DFT results

| Formula | Space group | Theory | Result |
|---|---|---|---|
| Ca2Ta2O7 | Fd-3m | G0W0@r2SCAN | hole Fermi-surface complexity factor from one-shot GW 1.8; G0W0 hole effective mass along the lightest direction 2.85 mₑ; hole mass m$_{h}$ at the G_0W_0 level (max. over directions) 2.85 mₑ; assured Fermi surface complexity factor for holes from G0W0 1.8; assured hole density-of-states effective mass (G0W0) 4.15 mₑ |
| Al$_{4}$O$_{12}$Si$_{3}$ | I4$_{1}$22 | HSE06 | calculated minimum direct energy gap 6.99 eV |